| Crystal | Symmetry | System | Method | Result |
|---|---|---|---|---|
| B$_5$N$_2$P$_2$As | I$\bar{4}$m2 | pressurized to 2.5 GPa | hybrid DFT (HSE06) | calculated lowest direct band-gap energy E$_{dir}$ 1.077 eV |
| InGaSe$_3$ | P2$_1$/m | - | DFT (LDA) | calculated lowest direct band-gap energy E$_{dir}$ 0.665 eV |
| NaGeP | R3m | - | hybrid DFT (HSE06) | calculated lowest direct band-gap energy E$_{dir}$ 2.204 eV |
| CdGaAsS | R3m | +2% equibiaxial strain in (0001) | hybrid DFT (HSE06) | calculated lowest direct band-gap energy E$_{dir}$ 1.266 eV |
| KMg$_2$Cd$_2$P$_3$ | R$\bar{3}$m | - | DFT (r2SCAN) | calculated lowest direct band-gap energy E$_{dir}$ 1.137 eV |
| IrSbTe | P2$_1$3 | - | hybrid DFT (HSE06) | calculated lowest direct band-gap energy E$_{dir}$ 1.672 eV |
| AgCuCdSnSeS$_3$ | P1 | +3% biaxial strain in (010), no Poisson relaxation | hybrid DFT (HSE06) | calculated lowest direct band-gap energy E$_{dir}$ 1.035 eV; strain energy 15.87 meV atom⁻¹; direction-averaged in-plane stress σ$_{ip}$ (positive for tension) 3.317 GPa |
| BaScSe$_2$F | P4/mmm | using the BaScS$_2$F cell parameters | WC | calculated lowest direct band-gap energy E$_{dir}$ 0.961 eV |
| Cl$_3$F | Cmc2$_1$ | pressurized to 6 GPa | HSE06+D3 | calculated lowest direct band-gap energy E$_{dir}$ 4.252 eV |
| KAgTe | P4/nmm | - | r²SCAN+D3(BJ) | calculated lowest direct band-gap energy E$_{dir}$ 1.244 eV |
| Al2Se5 | I4/m | - | hybrid DFT (HSE06) | calculated lowest direct band-gap energy E$_{dir}$ 2.531 eV |
| AgAlSiSe$_4$ | I$\bar{4}$ | +2% uniaxial deformation along [001], cell otherwise fixed | MS-B86bl | calculated lowest direct band-gap energy E$_{dir}$ 2.428 eV |